First-principles data

| Compound | Space group | Method | Formation energy from the elements [eV per atom] |
|---|---|---|---|
| Ga3Sb3N4As2 | Cm, No. 8 | PET-OMat-S (machine-learned potential) | 0.24 |
| SiSn | P63mc | optB88-vdW | 0.17 |